First-principles data

Task: estimate the r²SCAN+D3(BJ) result for a freestanding sheet of Sb3GaSeS3Te2 (remark: doubtful: it includes the strain energy of another functional's geometry).
Answer: mixing enthalpy ΔH_mix with respect to Sb3GaSe4Te2 and Sb3GaS4Te2 in the same 2D structure 13.12 meV/atom